First-principles data

* reaction RuOF4(g) + 1/2 chd(g) → Ru(s) + 1/3 C6H6(g) + CF2O(g) + 2 HF(g), chd: 1,3-cyclohexadiene: RPBE//rev-vdW-DF2 (remark: this method missed its lab check, putting depositions too far uphill) E_elec(products) − E_elec(reactants) -2.89 eV, ΔG at 200 °C with each gas at 1 bar -4.14 eV, ΔG at 300 °C with each gas at 1 bar -4.38 eV, ΔG at 400 °C with each gas at 1 bar -4.63 eV